DFT results

amorphous As19Ge7Sb7Se67; a learned potential; mass density 4.357 g/cc; atomic number density ρ0 32.49 atoms/nm³; mean coordination number (MCN) 2.435
non-crystalline Si–Al–Zr–O–N (15.5 at.% Si, 15.1 at.% Al, 10.2 at.% Zr, 29.6 at.% O and 29.6 at.% N); r²SCAN with HSE06's shift (remark: a learned potential made the glass); calculated Tauc gap 3.70 eV; index of refraction (n) for 633 nm light 2.042
non-crystalline GeSiTeSe (atomic ratio Ge:Si:Te:Se = 18:6:30.4:45.6); r²SCAN+D3 (remark: a learned potential made the glass); formation energy per atom -0.120 eV per atom
amorphous Al44Si39Ge17 oxide; r²SCAN+rVV10 (remark: a learned potential made the glass); mass density 2.928 g/cc; Young's modulus of elasticity 85.4 GPa; average cation coordination number 4.20; avg. bond length 1.727 Å; formation energy per atom -2.79 eV per atom
non-crystalline B3C4N3 (mass density 3.336 g cm⁻³); r²SCAN with HSE06's shift (remark: a learned potential made the glass; this method failed a lab check: refractive index); index of refraction (n) for 633 nm light 2.435
amorphous Al56Si26Ta18 oxide; r2SCAN (remark: a learned potential made the glass); formation energy per atom -3.018 eV per atom
amorphous As26Ge18S56; r²SCAN with HSE06's shift (remark: a learned potential made the glass; this method failed a lab check: Tauc gap, between like materials); calculated Tauc gap 2.08 eV
non-crystalline GeSbSeS (atomic ratio Ge:Sb:Se:S = 5:34:56:5); r²SCAN with HSE06's shift (remark: a learned potential made the glass); index of refraction (n) for 1550 nm light 3.077
amorphous La64Hf36 oxide; r²SCAN+rVV10 (remark: a learned potential made the glass); mass density 7.231 g/cc; Young's modulus of elasticity 94.3 GPa; average cation coordination number 6.45; avg. bond length 2.341 Å; formation energy per atom -3.74 eV per atom
non-crystalline Ta11.3Ti8.4Zr7.1La5.5O67.6; r²SCAN with HSE06's shift (remark: a learned potential made the glass); calculated Tauc gap 4.46 eV; index of refraction (n) for 633 nm light 2.175
non-crystalline GeTe (atomic ratio Ge:Te = 26:74); a learned potential; mass density 5.307 g/cc; atomic number density ρ0 28.21 atoms/nm³; mean coordination number (MCN) 2.665
non-crystalline B–Si–Y–O–N (16.7 at.% B, 13.1 at.% Si, 9.9 at.% Y, 48.2 at.% O and 12 at.% N); r2SCAN (remark: a learned potential made the glass); εs 8.14
non-crystalline Al12.3Ta12.3La10.5O64.9; a learned potential; mass density 6.112 g/cc; atomic number density ρ0 72.82 atoms/nm³; average cation coordination number 5.884
non-crystalline Si18.4La12.4Zr4.6O64.6; r2SCAN (remark: a learned potential made the glass); εs 13.5
amorphous Ti85Si10Nb5 oxide; r²SCAN+rVV10 (remark: a learned potential made the glass); mass density 3.824 g/cc; Young's modulus of elasticity 119 GPa; average cation coordination number 5.54; avg. bond length 1.921 Å; formation energy per atom -3.22 eV per atom
non-crystalline Si28.3Ge5O66.7; r²SCAN+rVV10 (remark: a learned potential made the glass); mass density 2.479 g/cc; Young's modulus of elasticity 63.4 GPa; average cation coordination number 4.03; avg. bond length 1.640 Å; formation energy per atom -2.77 eV per atom
amorphous Ta55Nb45 oxide; r²SCAN with HSE06's shift (remark: a learned potential made the glass); calculated Tauc gap 4.33 eV; index of refraction (n) for 633 nm light 2.096
non-crystalline Si30.6P2.3O67.1; r²SCAN with HSE06's shift (remark: a learned potential made the glass); calculated Tauc gap 7.66 eV; index of refraction (n) for 633 nm light 1.477
amorphous Si53B47 oxynitride with 22% N; r²SCAN+rVV10 (remark: a learned potential made the glass); mass density 2.172 g/cc; Young's modulus of elasticity 65.2 GPa; average cation coordination number 3.47; avg. bond length 1.549 Å; formation energy per atom -2.31 eV per atom
non-crystalline La21.8Hf11.5Zr1.8Te1.8O63; r²SCAN with HSE06's shift (remark: a learned potential made the glass); calculated Tauc gap 4.89 eV; index of refraction (n) for 633 nm light 2.078
non-crystalline SnAsSbTe (atomic ratio Sn:As:Sb:Te = 9:50:11:30); r²SCAN with HSE06's shift (remark: a learned potential made the glass; this method failed a lab check: Tauc gap, between like materials); calculated Tauc gap 0.444 eV
non-crystalline Si–Ta–La–O–N (15.7 at.% Si, 15.7 at.% Ta, 3.5 at.% La, 42.9 at.% O and 22.1 at.% N); a learned potential; mass density 5.588 g/cc; atomic number density ρ0 70.51 atoms/nm³; average cation coordination number 4.909
amorphous Si37As6Se57; r²SCAN with HSE06's shift (remark: a learned potential made the glass; this method failed a lab check: Tauc gap, between like materials); calculated Tauc gap 2.31 eV
non-crystalline La29.1Ta5.2Zr3O62.7; r2SCAN (remark: a learned potential made the glass); εs 26.3
amorphous Sb35Ge10Se33Te22; r²SCAN with HSE06's shift (remark: a learned potential made the glass; this method failed a lab check: Tauc gap, between like materials); calculated Tauc gap 0.935 eV
non-crystalline Si2C3OH4 (mass density 2.384 g cm⁻³); r2SCAN (remark: a learned potential made the glass); εs 6.50
amorphous Bi0.5Zr0.5Ox; r²SCAN with HSE06's shift (remark: a learned potential made the glass); calculated Tauc gap 3.65 eV; index of refraction (n) for 633 nm light 2.275
non-crystalline Zn19.6W7.8Ge5.9Mg5.9O60.8; r²SCAN with HSE06's shift (remark: a learned potential made the glass); calculated Tauc gap 4.01 eV; index of refraction (n) for 633 nm light 1.934
non-crystalline BC:H (35 at.% B, 30 at.% C and 35 at.% H, mass density 1.384 g cm⁻³); r²SCAN+rVV10 (remark: a learned potential made the glass); Young's modulus of elasticity 64.0 GPa; average CN 4.17; avg. bond length 1.650 Å; formation energy per atom 0.119 eV per atom; pressure (p) -0.67 GPa
amorphous Si72B28 oxynitride with 36% N; r²SCAN+rVV10 (remark: a learned potential made the glass); mass density 2.432 g/cc; Young's modulus of elasticity 111 GPa; average cation coordination number 3.70; avg. bond length 1.616 Å; formation energy per atom -2.10 eV per atom
non-crystalline Ti9.2Nb8Ta7.4Hf6.2O69.2; r²SCAN+rVV10 (remark: a learned potential made the glass); mass density 5.953 g/cc; Young's modulus of elasticity 98.2 GPa; average cation coordination number 5.74; avg. bond length 1.982 Å; formation energy per atom -3.18 eV per atom
non-crystalline Hf27La4.2Lu3.5O65.4; r2SCAN (remark: a learned potential made the glass); εs 18.3